crystal	system	functional	remark	stable charge state with the Fermi level at the VBM of monoclinic HfO$_{2}$ [e]	most stable charge state with the Fermi level at the conduction-band minimum of monoclinic HfO$_{2}$ [e]
F-decorated V_O near the interface between the (001) face of monoclinic HfO$_{2}$ and amorphous SiO$_{2}$	depth in a-SiO$_{2}$ = 0.6 Å, relative to interface 1	TASK	one site in one model; shallow levels aren't counted; includes a wider rearrangement of the stack; its depth differs with its charge	1	-1